Computed values

Formula & Symmetry & System & Theory & Remark & Total magnetic moment per atom [μB per atom] \\
\hline
zirconium iron silicide (ZrFe4Si2) & P4_2/mnm & (001)-oriented surface, slab thickness = 9.2 Å & r2SCAN+rVV10 & - & 1.42 \\
Co-Ni-Cu compound CoNiCu3 & - & (11-20) slab, thickness of about 7 Å, with substitution of the outermost Co by Pt & r2SCAN & - & 0.33 \\
Mn-Pt-Al compound MnPt2Al & P4/mmm & (110)-oriented surface, slab thickness = 8.0 Å & r2SCAN & not the ground state & 1.10 \\
B20 CrGe & - & - & r2SCAN & - & 0.85 \\